one boron atom introduced into the amorphous TaN structure, in one cell, at the most stable site, with nearby atoms Ta 2.13, Ta 2.14, Ta 2.20, Ta 2.27, Ta 2.31, Ta 2.42 Å away, without zero-point energy by PBEsol on rescaled r2SCAN geometries (remark: not checked against measurements; the glass itself settled at a site, which makes this unsure; a most stable site has a host atom moved to another place, and a lower one may have been missed; a learned potential made the glass) -> solution energy at the most stable site (per atom, from α-rhombohedral B) -0.71 eV
amorphous Ga-Zn oxide (Ga:Zn = 5:1), Zn atom (bonded to 4 O and 1 H; to 4 O without the defect; 2.06 Å from the defect) at interstitial H (charge -1; as H on metal; nearest metals Ga at 1.5 Å, Zn at 2.1 Å, Ga at 2.5 Å, Ga at 2.8 Å and Ga at 2.9 Å) by LAK on r2SCAN geometries (remark: such values missed their lab check; a learned potential made the glass; usually not the lowest form at this charge) -> quadrupole coupling C_Q of ⁶⁷Zn 21.3 MHz
subsurface interstitial N under the Nb(110) surface, 1.6 N atoms/nm², most stable site 2.15 to 4.3 Å deep by BEEF-vdW on rescaled rev-vdW-DF2 geometries (remark: the same calculation in rev-vdW-DF2 missed its lab check on pure metals) -> absorption energy (N taken from gaseous NH3 minus 3/2 H2, negative if exothermic) -1.48 eV, energy relative to N on the surface 0.16 eV
IGZO (ZnInGaO4) in No. 160, Na at the In position (Na_In), ordered model, neutral, averaged over directions by r2SCAN + T-matrix and Boltzmann transport (remark: this method missed its lab check; the real, disordered material conducts heat much less well) -> lattice thermal conductivity at 300 K (1e17 defects/cm³) 24.0 W/(m K), lattice thermal conductivity at 300 K (1e18 defects/cm³) 23.8 W/(m K), lattice thermal conductivity at 300 K (1e19 defects/cm³) 22.4 W/(m K), lattice thermal conductivity at 300 K (1e20 defects/cm³) 16.0 W/(m K), lattice thermal conductivity at 300 K (1e21 defects/cm³) 7.34 W/(m K)
Σ9(221)[1-10] STGB in CsCl-type NiAl with Co substituted for Ni, 1.35 solute atoms per nm² by PBEsol (remark: a lower structure may exist; the solute's site lies off the boundary plane; the functionals differ on the solute's moment) -> magnetic moment of the Co solute 0.00 μB
amorphous LaAlO3, one Ar atom, at one cell's bottleneck, in a ring of 4 Al, 2 La and 6 O atoms, centred 1.13 Å from the nearest atom of the undisturbed glass, closest contact Ar to O 2.59 Å, at the transition state by r2SCAN+rVV10 (remark: a learned potential made the glass; bonds of the glass change) -> harmonic wavenumber of the guest with the glass held still (highest mode) 290 cm-1, harmonic wavenumber of the guest with the glass held still (2nd highest mode) 160 cm-1
wurtzite AlN doped with 33.3% Y on the cation sites, (0001) film at +3% biaxial strain, one quasi-random Al32Y16N48 cell, uniform polarization reversal through the layered hexagonal structure by r2SCAN+rVV10 -> volume per cation site (at the transition state) 24.05 Å³, c/a ratio (at the transition state) 1.357, computed band gap (at the transition state) 1.8 eV
(100) silicon with a 2×1 dimer reconstruction and every dimer atom singly F-terminated, etch step CF3(g) → CF3 (on the site's neighbour Si), with none of the surface's bonds parted (the first reaction of CF3• near the Si-Si back bond of (*Si)2(*SiF)SiF), 1.18 nm² cell by r2SCAN+rVV10 (remark: not checked against measurements) -> adsorption energy before reaction (negative if bound) -0.30 eV, reaction energy (from the separated reactants to the product) -0.27 eV
Ru(0001) (clean surface), surface Ru atom (bonded to 9 Ru, and to C of the adsorbate; 0.1 Å above the adsorbate-free surface's top heavy atom) beside intact adsorbed 2,2,6,6-tetramethyl-3,5-heptanedione (enol), coverage 0.63 per nm² by r2SCAN ΔSCF on r2SCAN+rVV10 geometries (remark: its lab check passed, but had no case like this) -> core-level Ru 3d5/2 binding energy (from the Fermi level, calibrated to one measured line) 279.55 eV, core-level Ru 3d5/2 binding-energy shift (relative to the substrate's own line) -0.45 eV, initial-state part of the Ru 3d5/2 shift (relative to the substrate's own line) -0.37 eV, final-state (screening) part of the Ru 3d5/2 shift (relative to the substrate's own line) -0.08 eV
bixbyite indium sesquioxide, Zn–Zr defect pair (Zn_In–Zr_In), in its lowest form at each charge by HSE06 (remark: its two charges lie on unlike sites or axes; not checked against measurements) -> transition level above valence band (+1/0) 0.50 eV, pressure coefficient of the transition level's height above the valence band (+1/0) -10 meV/GPa, pressure coefficient of the transition level's depth below the conduction band (+1/0) 47 meV/GPa
silicon dangling bond back-bonded to three silicon atoms near the interface of HfO2 with Si(001), 0.7 Å into the Si from interface 2, the lower (001) face of Si against HfO2, total charge -1, reaction: Si-H + H in a bond of the channel → bare Si + H2 by r2SCAN (remark: one path at one site in one model; only one step of a longer route, starting from an intermediate; the same calculation in HSE06 missed its lab check) -> forward barrier 0.93 eV
rock salt Zn0.67Mg0.33O with Se on 2.08% of the anion sites, stress-free, one quasi-random Zn32Mg16O47Se cell by r2SCAN+rVV10 (remark: not checked against measurements) -> lattice constant a 4.264 Å
added Ni atom in a-SiCN:H (H content 21 at.%), charge -1, Fermi level at mid-gap, mean over cells' lowest sites by HSE06 on r2SCAN geometries (remark: not checked against measurements; the glass is a bond-switching model; the guest binds to a flaw of the glass in some cells; the glass settled further in some cells) -> solution energy (against a free Ni atom) -2.74 eV
ZnSe (space group F-43m) doped with 3.4×10²⁰ cm⁻³ Al occupying 1.56% of the Zn sublattice, periodic array of neutral dopants, at the undoped r2SCAN lattice by r2SCAN (remark: not checked against measurements) -> change from spin-orbit coupling in the Fermi level's depth in the band (undoped host with as many electrons in rigid bands) 0.003 eV
clean GaN(10-10) surface, C atom (bonded to 3 H and In; C-In 2.17 Å) of intact adsorbed InMe3, coverage 1.01 per nm² by r2SCAN+rVV10 (remark: at best metastable, as a reacted form is lower) -> bond length C-H 1.09 Å, height above the adsorbate-free surface's top heavy atom 3.3 Å
Ta-for-W substitution at the (114)[1-10] symmetric tilt grain boundary in WSi2 with the C11b structure, substituting on the most open W site, one solute atom per 0.82 nm² by r2SCAN (remark: not checked against measurements) -> segregation energy from a substitutional site in bulk WSi2 (negative if bound) -0.16 eV
baddeleyite (zirconium oxide), vanadium at the Zr position, charge -1, spin 1, about C1 symmetry, nucleus: Zr with 7 O at 2.08 to 2.27 Å, 3.42 Å from the atom with the most spin by r2SCAN on HSE06 geometries (remark: not checked against measurements) -> quadrupole coupling eQVzz/h of ⁹¹Zr -17.7 MHz
(0001) face of wurtzite-structure ZnO after hydroxylation, carrying 5.6 OH bridges per nm², N atom (in NH2; bonded to 2 H, and to 2 Zn of the surface) of the adsorbed product of the step OH* + NH3 → NH2* + H2O, coverage 0.92 per nm² by r2SCAN ΔSCF on r2SCAN+rVV10 geometries (remark: not checked against measurements; the slab has an unscreened polarization field; the product may have lower forms) -> core-level N 1s binding-energy shift (relative to N bonded to 3 H in gaseous NH3) -4.26 eV, initial-state part of the N 1s shift (relative to N bonded to 3 H in gaseous NH3) -1.19 eV, final-state (screening) part of the N 1s shift (relative to N bonded to 3 H in gaseous NH3) -3.07 eV
pristine β-Ga2O3(010), reaction Ga* + Hhfac(g) → Ga(hfac)* + H* (on O) at a top Ga atom (originally bonded to 3 O), 1.37 nm² cell by HSE06-D3(BJ)//r2SCAN+rVV10 (remark: not checked against measurements; a state may be metastable; the surface is metastable, as it has a lower form) -> reaction energy of the ligand's uptake -3.41 eV
amorphous HfO2 on monolayer WS2, Hf atom (bonded to 5 O at 1.99 to 2.18 Å and 1 Hf at 3.56 Å; 2.0 Å from the defect's centre; 5.1 Å into the amorphous HfO2 from the interface) at an O vacancy (charge +1; spin moment 1 μB; 3.2 Å into the amorphous HfO2 from the interface) in a stack by HSE06 on HSE06+D3(BJ) geometries (remark: one small model of the interface) -> intrinsic-atomic-orbital (IAO) charge of Hf (ground state) 1.38 e
MgF2(110), ligand transfer F* + AlCl(CH3)2 → Cl* + AlF(CH3)2, which hands Cl to a top Mg atom (originally bonded to 5 F), 1.58 nm² cell by HSE06-D3(BJ)//r2SCAN+rVV10 (remark: not checked against measurements) -> energy of the most strongly bound state found (relative to the separated reactants) -2.16 eV
amorphous Al2O3 with 7.2 OH per nm², N atom (bonded to 2 C and Zr, and to Al of the surface) of intact adsorbed Zr(NEtMe)4, coverage 0.45 per nm² by r2SCAN ΔSCF on r2SCAN+rVV10 geometries (remark: not checked against measurements; one small patch, and a learned potential made the glass; the surface is metastable, as it has a lower form; at best metastable, as a reacted form is lower; a bond of the surface opens) -> core-level N 1s binding-energy shift (relative to N bonded to 2 C and Zr in gaseous Zr(NEtMe)4) 0.68 eV, initial-state part of the N 1s shift (relative to N bonded to 2 C and Zr in gaseous Zr(NEtMe)4) 1.19 eV, final-state (screening) part of the N 1s shift (relative to N bonded to 2 C and Zr in gaseous Zr(NEtMe)4) -0.51 eV
ordered Hf0.5Zr0.5O2 in No. 7, Y–H defect pair (Y_Zr–H_i), polar orthorhombic phase, Hf and Zr in alternate (001) planes, charge -1, spin 1/2, about C1 symmetry by DD-PBE0 on HSE06 geometries (remark: this charge is never the stable one) -> net spin on all the H atoms 0.21 electrons, net spin on all the Hf atoms 0.08 electrons, net spin on all the O atoms 0.27 electrons, net spin on all the Y atoms 0.00 electrons, net spin on all the Zr atoms 0.44 electrons
rutile TiO2 with 4 P for Ti and 1 Ti vacancy in 12 formula units, lowest arrangement found, stress-free, space group C2 by DD-PBE0 on r2SCAN+rVV10 geometries (remark: not checked against measurements; the rutile cell is partly reconstructed) -> computed band gap 4.5 eV
O-vacancy defect close to the Al2O3-on-In0.5Ga0.5As(001) interface (In0.5Ga0.5As termination: As), 1.8 Å into the amorphous Al2O3 from interface 1, the upper As-terminated (001) face of In0.5Ga0.5As against Al2O3, total charge +2, reaction: H in the O vacancy + H on a nearby anion → the vacancy + H2 by HSE06 + transition-state theory with a kT/h prefactor (remark: one path at one site in one model; the H2 is bound to the site; not checked against measurements) -> log10 of the zero-point-corrected reverse rate per second (at 125 °C) 8.7, log10 of the zero-point-corrected reverse rate per second (at 400 °C) 10.7
fluorite calcium difluoride, Y–F defect pair (Y_Ca–F_i), in its lowest form at each charge by r2SCAN (remark: the supercell may bias an open shell's anisotropy; not checked against measurements) -> slope of the formation energy with tensile biaxial strain in the (001) plane (charge +1, Fermi level at the valence band top, minimum over orientations) -52 meV/%, slope of the formation energy with tensile biaxial strain in the (001) plane (charge +1, Fermi level at the valence band top, maximum over orientations) -47 meV/%, slope of the formation energy with tensile strain under uniaxial stress along [110] (charge +1, Fermi level at the valence band top, minimum over orientations) -30 meV/%, slope of the formation energy with tensile strain under uniaxial stress along [110] (charge +1, Fermi level at the valence band top, maximum over orientations) 5 meV/%
Rh2Si in No. 62, Co2Si-type structure, axes b < a < c, in tension along [010], other stresses relaxed by r2SCAN -> stiffness of the softest long-wavelength acoustic wave (at 10% tensile strain) 34.5 GPa
amorphous HfO2 on amorphous InGaZnO4, O atom (bonded to 2 Zn at 1.90 Å and 1 In at 2.01 Å; 2.5 Å from the defect's centre; 0.3 Å into the amorphous InGaZnO4 from the interface) at an O vacancy (charge 0; 2.4 Å into the amorphous InGaZnO4 from the interface) in a stack by PBEsol ΔSCF on HSE06 geometries (remark: atoms' shifts narrowly missed their lab check; one small model of the interface; includes a wider rearrangement of the stack; atoms move off their sites) -> core-level O 1s binding-energy shift (relative to the same atom without the defect) 0.27 eV, initial-state part of the O 1s shift (relative to the same atom without the defect) 0.42 eV, final-state (screening) part of the O 1s shift (relative to the same atom without the defect) -0.15 eV
Ti-doped α-Ga2O3 (R-3c) with 3.12% of the Ga sites substituted (1.3×10²¹ cm⁻³), periodic array of neutral dopants, at the undoped r2SCAN lattice, site symmetry 1, no spin-orbit coupling by r2SCAN (remark: not checked against measurements; another form is close in energy, and other methods may prefer it; dopant states pin the Fermi level, so the carrier count is an estimate) -> Fermi level above the conduction band edge 0.158 eV
zincblende zinc(II) selenide, As at the Se position (As_Se), net spin 1 μB at charge 0 and 0 μB at charge -1 by HSE06 (remark: such values missed their lab check) -> relaxation energy (charge 0, from the geometry of charge -1) 0.29 eV, Huang Rhys factor (charge 0, from the geometry of charge -1) 17, effective phonon energy (charge 0, along the 0/-1 configuration coordinate) 15 meV, relaxation energy (charge -1, from the geometry of charge 0) 0.46 eV, Huang Rhys factor (charge -1, from the geometry of charge 0) 20, effective phonon energy (charge -1, along the 0/-1 configuration coordinate) 22 meV
bare (001) surface of monoclinic WO3, etch step F2(g) → F (on 1 O) + F (on 1 W) (F2 breaking its F-F bond), 1.08 nm² cell by transition-state theory on r2SCAN+rVV10 (remark: not checked against measurements; a lower path may exist) -> log10 of the rate of crossing the barrier in s⁻¹ (from the gas at 1 Torr, per free site, 25 °C) 4.9, log10 of the rate of crossing the barrier in s⁻¹ (from the gas at 1 Torr, per free site, 250 °C) 3.6, log10 of the rate of crossing the barrier in s⁻¹ (from the gas at 1 Torr, per free site, 600 °C) 3.1, log10 of the rate constant of crossing the barrier in s⁻¹ (from the adsorbed state, 25 °C) 9.7, log10 of the rate constant of crossing the barrier in s⁻¹ (from the adsorbed state, 250 °C) 10.3, log10 of the rate constant of crossing the barrier in s⁻¹ (from the adsorbed state, 600 °C) 10.7
surface step C2H5* + O* → CH3CH* + OH* on the (100) face of iridium by harmonic transition-state theory on RPBE//rev-vdW-DF2 -> log10 of the forward rate constant in s⁻¹ (200 °C, per site at unit coverages) 6.2, log10 of the forward rate constant in s⁻¹ (300 °C, per site at unit coverages) 7.2, log10 of the forward rate constant in s⁻¹ (400 °C, per site at unit coverages) 8.0, log10 of the backward rate constant in s⁻¹ (300 °C, per site at unit coverages) 4.0